Calculated properties

At the PBEsol level, TiCaSrO4 (P4/nmm, #129) (compare: mixture) shows a V0 (PBEsol) of 12.80 Å^3/atom and a formation energy calculated with the PBEsol functional of -3.152 eV/atom.

At the PBEsol level, InMnHf2 (P4/mmm, #123) (compare: mixture) shows a V0 (PBEsol) of 18.20 Å^3/atom, a formation energy calculated with the PBEsol functional of -0.197 eV/atom and a largest atomic magnetic moment calculated with the PBEsol functional of 0.00 μB.